First-principles data

When a surface Ni atom (bonded to 6 Al and 4 Ni, and to C of the adsorbate; level with the adsorbate-free surface's top heavy atom; one of 2 alike) beside intact adsorbed W(CO)6 on bare, unpassivated (110) NiAl (coverage 1.08 per nm²) is calculated with r²SCAN+rVV10 (remark: at best metastable, as a reacted form is lower), the shortest bond length Ni-Al is 2.47 Å, the longest bond length Ni-Al is 2.56 Å, the shortest bond length Ni-Ni is 2.85 Å, the longest bond length Ni-Ni is 3.02 Å and the bond length Ni-C (to the adsorbate) is 1.82 Å.